First-principles data

H-saturated Si(100)-2×1 (two H per dimer, one on each Si), band of the Si-H stretch of SiH bonded to three Si (3 modes per cell) at the reacting site before the step Si-H* + Hf(NEtMe)4 → Si-Hf(NEtMe)3* + HNEtMe, slab model with a cell area of 1.2 nm² by GGA-PBEsol → intensity-weighted average harmonic wavenumber 2096 1/cm